Computed values

| Formula | Case | Method | Remark | Result |
|---|---|---|---|---|
| N DB (backed by 2 Si) near the Si(110)/nitrided SiO2 interface | 0.3 Å into the amorphous SiO2 from interface 2, total charge +1, reaction: among the atoms of N-H + H on an anion, a step that breaks Si-Si, Si-H, Si-H and N-H and forms Si-N, Si-Si and H-H | HISS | one path at one site in one model; a more direct path may be much lower; a lower spin state wasn't relaxed; not checked against measurements | barrier for the forward reaction 2.20 eV; barrier height for the reverse reaction 1.76 eV |
| intact Si–Si bond close to the Si4O5N2/Si(001) interface | 1.0 Å into the Si from interface 1, total charge 0, reaction: Si-Si + H2 → Si-H + H-Si | RPBE | one path at one site in one model; not checked against measurements | barrier for the forward reaction 2.21 eV; barrier height for the reverse reaction 1.55 eV; reaction energy, ΔE 0.66 eV |
| near-interface trivalent carbon defect (C in place of a top-layer Si, bound to three C) in model 4 of the polar-face SiO2/4H-SiC stack | 0.9 Å into the 4H-SiC from interface 1, the Si face, (0001), of 4H-SiC against SiO2, total charge 0, reaction: C• + H2O → C-OH + H | r2SCAN | one path at one site in one model; not checked against measurements | barrier for the forward reaction 2.27 eV; barrier height for the reverse reaction 0.71 eV; reaction energy, ΔE 1.56 eV |
| oxygen vacancy near the a-HfO2/a-InGaZnO4 interface | 2.0 Å into the amorphous InGaZnO4 from interface 2, total charge 0, reaction: the O vacancy + H2 → 2 H on its cations | RPBE | one path at one site in one model; not checked against measurements | barrier for the forward reaction 0.89 eV; barrier height for the reverse reaction 0.94 eV; reaction energy, ΔE -0.05 eV |
| unsaturated bond on a Ga atom bonded to three N atoms, close to the interface of Si3N4 on GaN(1-100) | 0.7 Å into the GaN from interface 1, total charge 0, reaction: Ga• + H2 → Ga-H + H | r2SCAN+rVV10 | one path at one site in one model; a doubtful saddle; no saddle lies above both ends; not checked against measurements | barrier for the forward reaction 1.08 eV |
| normal Hf-O bond near the interface of a-HfO2 on a-In3GaZn2O8 | 1.7 Å into the amorphous HfO2 from interface 2, total charge 0, reaction: Hf-O + H2 → Hf-H + H-O | HSE06 | one path at one site in one model; not checked against measurements | barrier for the forward reaction 1.17 eV; barrier height for the reverse reaction 0.60 eV; reaction energy, ΔE 0.57 eV |
| Ga dangling bond with two As and one O back-bond near the Al2O3/Ga-terminated GaAs(001) interface | 0.8 Å into the GaAs from interface 1, the upper cation-terminated (001) face of GaAs against Al2O3, total charge -1, reaction: Ga-H + H in a bond of the channel → bare Ga + H2 | HISS | one path at one site in one model; the H2 is bound to the site; an end point may not be fully relaxed; the path dips below its start; not checked against measurements | barrier for the forward reaction 0.99 eV; reaction energy, ΔE 0.86 eV |
| Ga3≡N• dangling bond near the HfO2/GaN(0001) interface | 1.1 Å into the GaN from interface 2, the N face, (000-1), of GaN against HfO2, total charge 0, reaction: N• + H2 → N-H + H | HSE06 | one path at one site in one model; the released atom ends up bonded, not free; may include a change elsewhere in the stack; the start is hardly a minimum; not checked against measurements | barrier for the forward reaction 0.02 eV; reaction energy, ΔE -1.36 eV |
| Ge2Si≡Si• center near the interface of HfO2/SiO2 with Si0.75Ge0.25(001) coherently strained to Si | 0.6 Å into the Si0.75Ge0.25 from interface 4, the lower (001) face of Si0.75Ge0.25 against SiO2, total charge 0, reaction: Si-H + NH3 → Si-NH2 + H2 | r2SCAN+rVV10 | one path at one site in one model; the bonds that change differ from those named; an end point may not be fully relaxed; more than one step, with one saddle converged; not checked against measurements | barrier for the forward reaction 1.06 eV |
| ordinary oxygen site in the vicinity of the interface of amorphous Al2O3 on amorphous InGaZn4O7 | 6.7 Å into the amorphous InGaZn4O7 from interface 2, total charge +1, reaction: O-H → H on another O, sought towards the channel's middle | HISS | one path at one site in one model; not checked against measurements | barrier for the forward reaction 0.71 eV |
| a regular Si-Si bond near the interface of SiO2 on Si0.75Ge0.25(001) strained to Si | 1.6 Å into the Si0.75Ge0.25 from interface 1, total charge 0, reaction: among the atoms of Si-Si + H2O, a step that breaks Si-Si and O-H and forms Si-O, Si-H and Si-O | r2SCAN | one path at one site in one model; a more direct path may be much lower; not checked against measurements | barrier for the forward reaction 2.31 eV; barrier height for the reverse reaction 2.04 eV |
| O vacancy near the interface of La-doped HfO2/SiO2 on Si(001) | 0.2 Å into the amorphous HfO2 from interface 2, the first interface of SiO2 with HfO2, total charge 0, reaction: the O vacancy + H2 → 2 H on its cations | RPBE | one path at one site in one model; the bonds that change differ from those named; not checked against measurements | barrier for the forward reaction 0.31 eV; barrier height for the reverse reaction 0.54 eV; reaction energy, ΔE -0.23 eV |
| V_O defect in the interface region of a-SiO2 on a-InGaZnO4, interface model 2 | 5.4 Å into the amorphous SiO2 from interface 1, total charge 0, reaction: Si-Si + NH3 → Si-NH2 + H-Si | HSE06 | one path at one site in one model; not checked against measurements | barrier for the forward reaction 2.56 eV; barrier height for the reverse reaction 1.93 eV; reaction energy, ΔE 0.63 eV |
| •Si≡Si3 defect near the HfO2/Si(001) interface | 0.7 Å into the Si from interface 2, the lower (001) face of Si against HfO2, total charge 0, reaction: Si• + HCl → Si-Cl + H | LC-ωPBE | one path at one site in one model; the bonds that change differ from those named; the released atom ends up bonded, not free; an end point may not be fully relaxed; not checked against measurements | barrier for the forward reaction 0.22 eV |
| ordinary oxygen site in the vicinity of the interface of amorphous HfO2 on amorphous InGaZn4O7 | 6.7 Å into the amorphous InGaZn4O7 from interface 1, total charge +1, reaction: O-H → H on another O, sought towards the channel's middle | r2SCAN | one path at one site in one model; the start is hardly a minimum; not checked against measurements | barrier for the forward reaction 0.01 eV; reaction energy, ΔE -0.21 eV |
| oxygen vacancy near the a-Al2O3/a-InGa3Zn2O8 interface | 1.1 Å into the amorphous InGa3Zn2O8 from interface 1, total charge +2, reaction: H in the O vacancy + H on a nearby anion → the vacancy + H2 | r2SCAN | one path at one site in one model; the reactants have a lower arrangement; not checked against measurements | barrier for the forward reaction 1.12 eV; reaction energy, ΔE 0.48 eV |